DFT results

formula; symmetry; theory; result
RhSr2K3O6; #12; r2SCAN; "hole effective mass along the b axis 5.9 m₀; mh* (8° from a*) 14 m₀"
ordered FeTe0.75Se0.25; #35; r2SCAN+rVV10; conduction-band effective mass 2.50 m₀
Hg2NaKBr6; #148; r2SCAN+rVV10; energy spacing of the two uppermost valence bands 0.00 eV
TbNaCs2Br6; #225; r2SCAN+rVV10; energy spacing of the two uppermost valence bands 0.00 eV